Simulation summary

Compound & Space group & Method & Result \\
\hline
Mg$_3$V$_2$O$_8$ & No. 166 & r²SCAN & density of states effective mass for electrons 19 m₀; effective density of states for electrons at T = 300 K 2.1e+21 cm^-3; energy difference between the first and second conduction bands 0.00 eV; hole effective mass m$_p$* 3.3 m₀; DOS effective mass m*$_{DOS}$ (holes) 10 m₀; valence band effective density of states N$_v$ at 300 K 8.3e+20 cm^-3 \\
DyNiSb$_2$ & No. 129 & r²SCAN & density of states at the Fermi energy 0.55 per eV per atom \\
U$_2$Co$_3$Si & No. 194 & r²SCAN & R at λ = 450 nm 57 %; R at λ = 550 nm 61 %; R at λ = 633 nm 63 %; R at λ = 650 nm 63 % \\
Sr$_2$Cu$_7$Al$_{12}$ & No. 147 & r²SCAN & calculated E$_{gap}$ 0.0 eV \\
Li(H$_2$SeO$_3$)(HSeO$_3$) & No. 7 & r²SCAN & principal component of the electric field gradient at the lithium site -0.048 ×10²¹ V/m²; lithium electric field gradient (EFG) asymmetry parameter 0.84; Li quadrupolar coupling constant C$_Q$ (absolute value) 0.046 MHz; highest pure quadrupole resonance frequency of lithium 0.026 MHz \\
CsCu$_2$SnCl$_8$ & No. 2 & r2SCAN+rVV10 & unsigned on-site spin magnetic moment (Cu, w/ SOC) 0.33 μB \\
SrSnI4 & C2/m & r2SCAN+rVV10 & effective hole mass along a direction tilted 11° from the normal to the a–b plane 0.71 m₀; effective mass of holes in the b direction 0.86 m₀; m* of holes at 11° from the a-axis 2.4 m₀ \\
Nb$_2$CuAs & No. 11 & r²SCAN & n(As 4p) per atom summed over filled states 3.7; centroid of the occupied As 4p PDOS (E$_F$ = 0) -5.05 eV \\
Mo6Co6C & Fd-3m & r²SCAN & normalized volume derivative of the magnetic moment, (V/M)(dM/dV) 1.44; bulk modulus B 261 GPa \\
Ta$_8$Ir & No. 139 & r²SCAN & compression modulus 222 GPa \\
CaYAl$_3$O$_7$ & No. 35 & HSE & calculated smallest direct gap 6.12 eV; bandgap calculated with spin–orbit coupling (SOC) 5.94 eV \\
Sr$_3$MgPd$_8$ & No. 160 & r²SCAN & R at λ = 450 nm 50 %; R at λ = 550 nm 54 %; R at λ = 633 nm 59 %; R at λ = 650 nm 60 % \\
BaZn2(PO4)2 & R-3 & HSE & calculated E$_{gap}$ 6.1 eV \\
Ca$_5$Si$_2$As$_6$ & No. 55 & r²SCAN & principal component of the electric field gradient at the silicon site -1.27 ×10²¹ V/m²; silicon electric field gradient (EFG) asymmetry parameter 0.81 \\
La2GaSn8 & P4/mmm & r²SCAN & average QTAIM charge of La 1.30 e; average QTAIM charge of Ga 0.04 e; average QTAIM charge of Sn -0.33 e \\
NaCd$_2$CrF$_8$ & No. 65 & r2SCAN+U & Cr magnetic moment 2.42 μB \\